Computed values

PBEsol on HSE06 geometries predicts that a zirconium-on-hafnium substitution (ZrHf) in o-hafnium oxide [Pca21, No. 29] (charge -1, spin 1/2, about C1 symmetry, nucleus: Hf with 7 O at 2.04 to 2.27 Å, 3.52 Å from the atom with the most spin) (remark: hardly checked against measurements for such a metal; the electron may be partly the host's own; the isotropic part lacks core polarization) has a Hf-177 isotropic HFCC of 14.7 MHz and a dipolar ¹⁷⁷Hf hyperfine coupling constant T (A∥ = a_iso + 2T) of 0.46 MHz.